Calculated properties

Ca2NCl [P-3m1], (11-20) surface, 3.6 Å film / PBE / CBM depth below vacuum: 1.9 eV
stishovite (SiO2) [P42/mnm], (001) surface, 9.4 Å film / PBEsol / surface energy per unit area: 2.9 J/m² [expt.: SiO2 (amorphous): mean surface energy 0.259 J/m² (296 K, heat of solution)]
K6MnO4 [P63mc], neutral Mn vacancy, 44-atom cell / HSE06 / calculated energy gap between occupied and unoccupied states: 1.336 eV / net spin magnetic moment per cell: 13 Bohr magnetons / largest local spin magnetic moment μ_spin: 3.868 Bohr magnetons
LuScNi2Sb2 [R3m], neutral Sc-on-Lu antisite (ScLu), 24-atom cell, μi = μi(pure element) / PBEsol / E_form: -0.1 eV
Al5In3P4As4 [P1] / r2SCAN / directional harmonic mean hole mass ⟨1/mh*⟩⁻¹: 0.282 m_e / mixing enthalpy with respect to Cm In2PAs and Cm Al2PAs: 15.91 meV per atom
hexagonal CdTe, (10-10) face, 12.1-Å-thick slab / PBE / valence band maximum below the vacuum level: 5.3 eV [expt.: CdTe (F-43m): ionisation energy 5.9 eV (photoemission threshold)]
sulvanite-type Cu3TaS4, As atom occupying a S lattice site (AsS), 1 out of 16 / PBE / substitution energy: 1.9 eV
NaLi6Sc [R-3m], Zn atom occupying a Li lattice site (ZnLi) (next to 4 Li, 1 Na and 3 Sc), 1 out of 24 / PBEsol / substitution energy: -0.8 eV
FeW3 [Fm-3m] / EAM (force field) / vt (polycrystal): 2.723 km s⁻¹ / Debye temperature derived from elastic moduli: 367.6 K
MoSSe [P-3m1], neutral interstitial Mo (Mo_i), 24-atom cell, μi = μi(pure element) / PET-OMat-S+D3(BJ) (machine-learned potential) / E_form: 0.8 eV
Ru2Pt5Ge2Si2 [P3m1] / PBEsol / mean density of states in a window of roughly ±0.4 eV centred on EF: 0.492 states/eV per atom
tetragonal SrTiO3 [I4/mcm], (100) surface, 11.0 Å film / rev-vdW-DF2 (remark: doubtful: it includes the strain energy of another functional's geometry) / surface energy per unit area: 1.3 J/m²
MoSTe, nanosheet / PBEsol (remark: doubtful) / valence band maximum below the vacuum level: 4.5 eV
La2Ni2Pd2Zn3Ge3 [P-3m1] / PET-OMat-S (machine-learned potential) / formation energy per atom: -0.5 eV per atom
RuNiSi4 [P4/mmm], (101) surface, 9.5 Å film / PBEsol / WF: 5.1 eV
Nb2O5 [Pmmn], (1 0 0) face, 9.5-Å-thick slab / RPBE / CBM depth below vacuum: 4.1 eV [expt.: Nb2O5 (phase not stated): electron affinity 4.33 eV]
SnPb2Mg3Se6 [C2/m], (0 1 0) face, 12.4-Å-thick slab / r2SCAN / surface energy per unit area: 0.4 J/m²
TaS2 [R-3m] / MACE-MPA-0 (machine-learned potential) (remark: doubtful: it includes the strain energy of another functional's geometry) / formation energy per atom: -1.0 eV per atom [expt.: TaS2 (phase not stated): formation enthalpy -354 kJ/mol (298.15 K)]
K3ZnH5 [I4/mcm], Ba atom occupying a K lattice site (BaK) (10-fold site), 1 out of 12 / BLYP+D3 (remark: doubtful) / net spin magnetic moment per cell: 0.218 Bohr magnetons / largest local spin magnetic moment μ_spin: 0.050 Bohr magnetons
CoFe [Pm-3m] / LDA (remark: doubtful: it includes the strain energy of another functional's geometry) / formation energy per atom: 0.0 eV per atom
TaNbTe8 [P422], (1 0 0) face, 19.9-Å-thick slab / PBEsol (remark: doubtful: it includes the strain energy of another functional's geometry) / surface energy per unit area: 0.2 J/m²
Ti2CN [P4/mmm], (1 1 0) face, 6.4-Å-thick slab / SevenNet-0 (machine-learned potential) / surface energy per unit area: 1.6 J/m²
alpha-cristobalite-like CO2 [P41212], (1 0 0) face, 8.1-Å-thick slab / r2SCAN / CBM depth below vacuum: 3.4 eV
HfZrTi2Ge2Si6 [C2] / PBEsol / V/N: 15 Å³/atom